DFT results

1. triclinic W₆Re (P-1), Mn-for-Re substitution, 1/4 substitution: DFT (PBEsol) energy of substitution 0.07 eV
2. trigonal VMoN₂ (P-3m1), O-for-N substitution, 1/18 substitution: DFT (PBEsol) energy of substitution -1.14 eV
3. epsilon-HfH2 (I4/mmm), Sn substituting for Hf, 1 in 16: DFT (PBEsol) energy of substitution 4.20 eV
4. tetragonal CaN₂ (I4/mmm), B-for-N substitution, 1/16 substitution: DFT (PBE) energy of substitution -0.11 eV
5. hexagonal NaSrAs (P-62m), Se-for-As substitution (next to 6 Na and 3 Sr), 1/9 substitution: PET-OMat-S (machine-learned potential) energy of substitution -0.98 eV
6. Hf2TiNb3N6 (P3m1), S substituting for N (site 1 of 6), 1 in 24: r2SCAN meta-GGA energy of substitution 3.22 eV
7. VSe₂, Sb-for-vanadium substitution in a sheet, +1.6% in-plane biaxial strain, 1 in 12 substituted: MACE-MPA-0 (machine-learned potential) (remark: not the ground state) energy of substitution 2.77 eV
8. orthorhombic CsO (Immm), N-for-O substitution, 1/16 substitution: PW91 (remark: doubtful: it includes the strain energy of another functional's geometry) energy of substitution 2.65 eV